Si₃N₄(0001) (β phase, NH₂: 6.0 nm⁻², NH: 6.0 nm⁻²), surface N atom (bonded to H and Si, and to Ti of the adsorbate; donating an H bond to N; 0.1 Å above the adsorbate-free surface's top heavy atom) beside the adsorbed product of the step N-H* + Ti(OiPr)4 → N-Ti(OiPr)3* + iPrOH, coverage = 0.67/nm2 / PBEsol ΔSCF on r2SCAN+rVV10 geometries (remark: its lab check passed, but had no case like this; the product may have lower forms) / N 1s core ionization energy (relative to the vacuum level of the surface with no adsorbate, calibrated using one experimental peak) 400.89 eV / N 1s relative binding energy (substrate line set to zero) 0.33 eV
α-cristobalite SiO2(101) with 4.9 NH2 per nm², N atom (in C9H24HfN3; bonded to 2 C and Hf; one of 2 alike) of the adsorbed product of the step N-H* + Hf(NEtMe)4 → N-Hf(NEtMe)3* + HNEtMe, coverage 0.61 per nm² / PBEsol ΔSCF on r2SCAN+rVV10 geometries (remark: its lab check passed, but had no case like this; one of several forms of this termination; the surface is metastable, as it has a lower form; the product may have lower forms) / N 1s core ionization energy (relative to the vacuum level of the surface with no adsorbate, calibrated using one experimental peak) 401.87 eV